r²SCAN run on cubic Cu₆O₈Y (Fm3̄m), (111) surface finished: surface energy per unit area = 0.81 J m-2